Computed values

At the r²SCAN on HSE06 geometries level, Yᵢ in diamond cubic silicon (Fd3̄m) (charge 0, spin 3/2, about Td symmetry, nucleus: Si with 4 Si at 2.33 to 2.50 Å and 1 Y at 2.84 Å, 2.84 Å from the atom with the most spin, mean of 6 alike) (remark: the ground state is unsure; probably depends on the cell's size; the isotropic part lacks core polarization) shows a Si-29 contact hyperfine constant of -1.44 MHz and an A_dip(²⁹Si) (A∥ = A_iso + 2A_dip) of -2.83 MHz.

According to r²SCAN on HSE06 geometries, Coᵢ in 4H-silicon carbide (4H polytype, charge 0, spin 1/2, about Cs symmetry, nucleus: Si with 4 C at 1.81 to 1.89 Å, 3.79 Å from the atom with the most spin) (remark: this charge is never the stable one; the isotropic part lacks core polarization) has a Si-29 contact hyperfine constant of -23.9 MHz and an A_dip(²⁹Si) (A∥ = A_iso + 2A_dip) of -2.86 MHz.

At the r²SCAN on HSE06 geometries level, the N(O)–Mg(Si) center in α-quartz silica (charge +1, spin 1, about C1 symmetry, nucleus: Si with 4 O at 1.59 to 1.83 Å, 2.92 Å from the atom with the most spin) (remark: the isotropic part lacks core polarization) shows a Si-29 contact hyperfine constant of -16.0 MHz and an A_dip(²⁹Si) (A∥ = A_iso + 2A_dip) of -1.85 MHz.

According to HSE06, the Hᵢ–Ti(Si) center in beta-silicon nitride (charge -2, spin 1/2, about Cs symmetry, nucleus: Si with 4 N at 1.63 to 1.76 Å, 3.02 Å from the atom with the most spin, mean of 2 alike) (remark: the isotropic part lacks core polarization) has a Si-29 contact hyperfine constant of -1.65 MHz and an A_dip(²⁹Si) (A∥ = A_iso + 2A_dip) of 0.66 MHz.

At the HSE06 level, the v(O)–N(O) center in orthorhombic disilicon dinitride oxide (Si₂N₂O) (Cmc2₁) (charge +2, spin 1/2, about Cs symmetry, nucleus: Si with 1 O at 1.62 Å and 3 N at 1.72 to 1.73 Å, 3.22 Å from the atom with the most spin, mean of 2 alike) (remark: the isotropic part lacks core polarization) shows a Si-29 contact hyperfine constant of 1.58 MHz and an A_dip(²⁹Si) (A∥ = A_iso + 2A_dip) of -0.37 MHz.

According to PBEsol on HSE06 geometries, Si on Ga's site next to a vacancy of Zn in InGaZnO4 (P2/m) (Ga and Zn ordered in rows, charge 0, spin 1/2, about C1 symmetry, nucleus: Si with 4 O at 1.62 to 1.68 Å, part of the defect, 5.26 Å from the atom with the most spin) (remark: this charge is never the stable one; the isotropic part lacks core polarization) has a Si-29 contact hyperfine constant of 0.12 MHz and an A_dip(²⁹Si) (A∥ = A_iso + 2A_dip) of -0.11 MHz.

At the HSE06 level, the v(Si)–B(Si) center in zinc-blende Si₀.₅Ge₀.₅ (an ordered alloy, charge 0, spin 1/2, about Cs symmetry, nucleus: Si with 4 Ge at 2.40 to 2.41 Å, 6.11 Å from the atom with the most spin, mean of 2 alike) (remark: the isotropic part lacks core polarization) shows a Si-29 contact hyperfine constant of -11.0 MHz and an A_dip(²⁹Si) (A∥ = A_iso + 2A_dip) of -2.37 MHz.